Simulation summary

Crystal	Space group	Case	Method	Remark	Result
fluorinated monoclinic HfO₂(1̄11) at a coverage of 18.3 F nm⁻²	-	one impact of a neutral 75 eV Ar atom, incident along the normal, aimed at a point 0.1 Å from the middle of the widest gap between the top atoms, on a line that passes 1.73 Å from F 1.0 Å above the top and 1.85 Å from F 0.3 Å above the top, slab at 0 K, depths below the host's highest atom, negative above it	r2SCAN molecular dynamics	one trajectory, not a mean	kinetic energy of the projectile (at 25.5 fs) 32.77 eV; kinetic energy of the projectile (at 36.9 fs) 18.91 eV; kinetic energy of the projectile (at 44.3 fs) 18.45 eV; kinetic energy of the projectile (at 51.9 fs) 18.32 eV; kinetic energy of the projectile (at 65.8 fs) 18.17 eV
alpha-quartz SiO₂	P3₂21	N_O-Zr_Si associate, charge +2, spin 1/2, about C1 symmetry, nucleus: N with 1 O at 1.32 Å, 1 Si at 1.79 Å and 1 Zr at 2.17 Å, part of the defect and with the most spin	PBEsol on HSE06 geometries	-	isotropic ¹⁴N hyperfine coupling a 17.8 MHz; axial ¹⁴N hyperfine coupling b (A∥ = a + 2b) 27.8 MHz; quadrupole coupling eQVzz/h of ¹⁴N -5.25 MHz; net spin on the atom (in its Voronoi cell) 0.549 electrons